Calculated properties

hexagonal WN [P-6m2, No. 187], (10-10) in-plane biaxial strain of +2%, no out-of-plane cell relaxation by LDA -> density of states within about 0.2 eV of the Fermi level 0.512 states/eV per atom, mean Fermi velocity 7.131 10⁵ m/s, energy relative to the unstrained cell 24.54 meV/atom, mean in-plane stress, positive in tension 19.07 GPa
PtCu [Pmma] by PBEsol -> density of states within about 0.2 eV of the Fermi level 0.950 states/eV per atom, mean Fermi velocity 3.111 10⁵ m/s
TiMoGe2Si2 [Amm2, No. 38], under uniaxial strain of +2% in the [001] direction by SOGGA -> density of states within about 0.2 eV of the Fermi level 0.421 states/eV per atom, energy relative to the unstrained cell 5.461 meV/atom, uniaxial stress, positive in tension 6.132 GPa
1T-ZrTe2 [P-3m1], +4.5% uniaxial strain along [1-100] by LDA -> density of states within about 0.2 eV of the Fermi level 0.307 states/eV per atom, mean Fermi velocity 3.879 10⁵ m/s, energy relative to the unstrained cell 12.58 meV/atom, uniaxial stress, positive in tension 3.135 GPa
ScAgAlSn intermetallic [Pmmm, No. 47] by WC -> density of states within about 0.2 eV of the Fermi level 0.342 states/eV per atom, mean Fermi velocity 7.325 10⁵ m/s
Zr4RuCu intermetallic [Cmmm, No. 65] by PBEsol -> density of states within about 0.2 eV of the Fermi level 0.633 states/eV per atom
niobium tungsten hafnium carbide (NbWHfC3) [P3m1, No. 156] by BEEF-vdW -> density of states within about 0.2 eV of the Fermi level 0.472 states/eV per atom
TaIr [P4/mmm] by PBEsol+SOC -> density of states within about 0.2 eV of the Fermi level 0.759 states/eV per atom, mean Fermi velocity 6.114 10⁵ m/s
L10 NiFe by PBEsol -> density of states within about 0.2 eV of the Fermi level 0.631 states/eV per atom, spin polarisation near the Fermi level -31.60 %, largest spin moment on one atom 2.598 μB [measured: Fe0.5Ni0.5 (alloy, Fm-3m): ordered moment = 2.6 μB (for Fe, neutron diffraction and magnetometry)]
rock-salt TiN, [001], [110] shear strain component = +3.6% by LDA -> density of states within about 0.2 eV of the Fermi level 0.414 states/eV per atom, mean Fermi velocity 7.061 10⁵ m/s
GdIr2Ga2 intermetallic [I4/mmm, No. 139] by PBEsol -> density of states within about 0.2 eV of the Fermi level 0.529 states/eV per atom, spin polarisation near the Fermi level -13.09 %, shear modulus (Hill average) 54.07 GPa, Young's modulus (Hill average) 144.5 GPa, elastic constant C11 202.0 GPa, elastic constant C12 116.2 GPa
ordered Sn0.5Ge0.125Si0.375 [R3m, No. 160], [1-100], [0001] shear strain component = +6.75% by optB86b-vdW -> density of states within about 0.2 eV of the Fermi level 0.221 states/eV per atom, energy relative to the unstrained cell 9.312 meV/atom, shear stress 1.626 GPa
Ni2CuGa intermetallic [I4/mmm, No. 139] by PBEsol -> density of states within about 0.2 eV of the Fermi level 0.340 states/eV per atom, mean Fermi velocity 6.725 10⁵ m/s, shear modulus (Hill average) 76.38 GPa, Young's modulus (Hill average) 202.4 GPa, elastic constant C11 273.9 GPa, elastic constant C12 130.4 GPa
Ca4TeSI2 [P2/m, No. 10] by optB88-vdW -> density of states within about 0.2 eV of the Fermi level 0.538 states/eV per atom
HfTi2InB [P4/mmm] by HSE06 -> density of states within about 0.2 eV of the Fermi level 0.471 states/eV per atom, shear modulus (Hill average) 104.8 GPa, Young's modulus (Hill average) 250.5 GPa, elastic constant C11 308.6 GPa, elastic constant C12 59.48 GPa, elastic constant C13 40.12 GPa
SrMg2CuGa intermetallic [I4mm, No. 107] by LDA -> density of states within about 0.2 eV of the Fermi level 0.687 states/eV per atom
strontium magnesium antimonide (SrMgSb) [I4/mmm, No. 139], in the CaMgSb lattice by HSE06 -> density of states within about 0.2 eV of the Fermi level 0.182 states/eV per atom
yttrium copper phosphide (YCu3P2) [P-3m1, No. 164] by PBEsol+SOC -> density of states within about 0.2 eV of the Fermi level 0.088 states/eV per atom
titanium cobalt silicide (TiCoSi) [P-62m, No. 189], under uniaxial strain of +1.2% in the [11-20] direction by r2SCAN -> density of states within about 0.2 eV of the Fermi level 0.673 states/eV per atom, energy relative to the unstrained cell 1.601 meV/atom, uniaxial stress, positive in tension 3.140 GPa
Zr6RhNi intermetallic [Pm-3, No. 200], in the Nb6RhNi lattice by r2SCAN -> density of states within about 0.2 eV of the Fermi level 0.955 states/eV per atom
strontium rhodium silicide (SrRhSi) [P4/nmm, No. 129], in the SrCoSi lattice by BEEF-vdW -> density of states within about 0.2 eV of the Fermi level 0.485 states/eV per atom
HfAgPtPd intermetallic [Pmmm, No. 47] by HSE06 -> density of states within about 0.2 eV of the Fermi level 0.652 states/eV per atom, mean Fermi velocity 4.045 10⁵ m/s
Sc3GeTe2 [P-3m1, No. 164] by LDA -> density of states within about 0.2 eV of the Fermi level 0.455 states/eV per atom
scandium copper silicide (Sc2CuSi2) [P4/mbm, No. 127], in the Sc2AgSi2 lattice by r2SCAN -> density of states within about 0.2 eV of the Fermi level 0.483 states/eV per atom